Simulation summary

crystal; space group; functional; result
PtCu2Au; Cmmm; r2SCAN; "Im ε_inter at ħω = 0.5 eV 44; Im ε_inter at ħω = 0.75 eV 30; Im ε_inter at ħω = 1 eV 25; Im ε_inter at ħω = 1.25 eV 24; Im ε_inter at ħω = 1.5 eV 26; Im ε_inter at ħω = 2 eV 21"
NbNiAu; C2/m; r2SCAN; "Im ε_inter at ħω = 0.5 eV 36; Im ε_inter at ħω = 0.75 eV 33; Im ε_inter at ħω = 1 eV 32; Im ε_inter at ħω = 1.25 eV 32; Im ε_inter at ħω = 1.5 eV 29; Im ε_inter at ħω = 2 eV 25"
Sc3SiC; Pm-3m; r2SCAN; "Im ε_inter at ħω = 3 eV 12; Im ε_inter at ħω = 5 eV 8.6"
AlB2-type vanadium diboride; P6/mmm; r2SCAN; "Im ε_inter at ħω = 3 eV 12; Im ε_inter at ħω = 5 eV 7.6"
SrNb2As2; I4/mmm; r2SCAN; "Im ε_inter at ħω = 3 eV 14; Im ε_inter at ħω = 5 eV 7.6"
LaMgZn11; C2/m; r2SCAN; "Im ε_inter at ħω = 0.5 eV 71; Im ε_inter at ħω = 0.75 eV 58; Im ε_inter at ħω = 1 eV 49; Im ε_inter at ħω = 1.25 eV 47; Im ε_inter at ħω = 1.5 eV 50; Im ε_inter at ħω = 2 eV 38"
LaScRh; P4/nmm; r2SCAN; "Im ε_inter at ħω = 3 eV 14; Im ε_inter at ħω = 5 eV 8.6"
Ba2PdAg3Bi4; P-4m2; r2SCAN+rVV10; "Im ε_inter at ħω = 0.5 eV 60; Im ε_inter at ħω = 0.75 eV 44; Im ε_inter at ħω = 1 eV 24; Im ε_inter at ħω = 1.25 eV 9.7; Im ε_inter at ħω = 1.5 eV 6.8; Im ε_inter at ħω = 2 eV 12"
Ca3LaTe4; I4/mmm; r2SCAN+rVV10; "Im ε_inter at ħω = 0.5 eV 0.18; Im ε_inter at ħω = 0.75 eV 0.56; Im ε_inter at ħω = 1 eV 0.81; Im ε_inter at ħω = 1.25 eV 0.97; Im ε_inter at ħω = 1.5 eV 1.3; Im ε_inter at ħω = 2 eV 0.45"
Sc6SiS4; Cmcm; r2SCAN; "Im ε_inter at ħω = 3 eV 5.4; Im ε_inter at ħω = 5 eV 5.9"
Ru5AlGe4; P4/mmm; r2SCAN; "Im ε_inter at ħω = 3 eV 16; Im ε_inter at ħω = 5 eV 6.8"
MgZrZn; I4mm; r2SCAN; "Im ε_inter at ħω = 0.5 eV 48; Im ε_inter at ħω = 0.75 eV 40; Im ε_inter at ħω = 1 eV 35; Im ε_inter at ħω = 1.25 eV 31; Im ε_inter at ħω = 1.5 eV 27; Im ε_inter at ħω = 2 eV 17"